Simulation summary

[MS-B86bl] Cs2PtCl4 (cesium tetrachloroplatinate(II)) (P4/mmm), V_Cl (q = 0) center, 28-atom host supercell: M_tot per cell = 0.999 μB, largest local magnetic moment (spin contribution) = 0.581 μB
[r2SCAN+rVV10] LiRb2AsO4 (Cmc21), F_O center (site 3 of 3), site fraction 1/24: M_tot per cell = 1 μB, largest local magnetic moment (spin contribution) = 0.203 μB
[rVV10] MoMgF6 (C2/m), O_F center (site 1 of 2), site fraction 1/24: M_tot per cell = 7 μB, largest local magnetic moment (spin contribution) = 1.252 μB
[MGGAC] RuLaBa2O6 (R-3), Pb_Ru center, site fraction 1/4 (remark: not the ground state): M_tot per cell = 8.001 μB, largest local magnetic moment (spin contribution) = 2.044 μB
[PBEsol+SOC] AgNCO (Cmcm), Fe_Ag center, site fraction 1/8: M_tot per cell = 2.998 μB, largest local magnetic moment (spin contribution) = 2.909 μB, maximum on-site orbital magnetic moment (absolute value) = 0.070 μB
[r2SCAN meta-GGA] Ga6AlAs4Sb3 (Cm), neutral Sb vacancy (site 3 of 3), 42-atom cell (remark: doubtful): M_tot per cell = 0.903 μB
[r2SCAN meta-GGA] gamma-tellurium(IV) oxide, P_O center (next to 1 Te), 12.5% P substitution: M_tot per cell = 1 μB, largest local magnetic moment (spin contribution) = 0.548 μB
[vdW-DF-C09] SrHfO3 (Cmcm), In substituting for Sr (4-fold site), 1 in 8: M_tot per cell = 1 μB, largest local magnetic moment (spin contribution) = 0.421 μB
[GGA-PBEsol] NaBa3BiO6 (R-3c), N substituting for O, 1 in 24: M_tot per cell = 1 μB, largest local magnetic moment (spin contribution) = 0.711 μB
[DFT-LDA] TlNaCs2F6 (Fm-3m), Au_Tl center, site fraction 1/4: M_tot per cell = 1.999 μB, largest local magnetic moment (spin contribution) = 1.035 μB
[DFT-LDA] AlNaRb2H6 (Fm-3m), Sn_Al center, site fraction 1/4 (remark: doubtful): M_tot per cell = 0.000 μB, largest local magnetic moment (spin contribution) = 0.000 μB
[r2SCAN meta-GGA] Nb2BaLi2O7 (I4/mmm), Nb_i (q = 0) center, 24-atom host supercell (remark: doubtful): M_tot per cell = 0.248 μB, largest local magnetic moment (spin contribution) = 0.126 μB